Computed values

[MACE-MPA-0 (machine-learned potential)] LuAu2O4 in I41/a: lowest optical phonon at the zone centre (negative if imaginary) = 94.82 cm⁻¹
[PBEsol] LuZn4 in I4/mmm, No. 139: formation energy = -0.21 eV/atom
[r2SCAN] Be4Zn2Se5Te in P3m1, No. 156, +1% biaxial strain in the (0001) plane: energy relative to the unstrained cell = 1.837 meV/atom, mean in-plane stress, positive in tension = 1.523 GPa
[PBEsol] Zr3Pd4Si4 in Immm, No. 71: volume = 15.8 Å³/atom